First-principles data

PbVO₃ (P4mm) was studied in r2SCAN+U, where its heat of formation equals -2.06 eV/atom.
Hg₂VO₄ (P2₁/c) was studied in r2SCAN+U, where its calculated minimum direct band gap equals 1.94 eV.
Ti₄ZnGa₅ (P4/m) was studied in r2SCAN, where its magnetic moment equals 0.00 μB per atom.
Within r2SCAN+rVV10, Y₂O₂Te (I4/mmm) is found to have a magnetic moment of 0.00 μB per atom.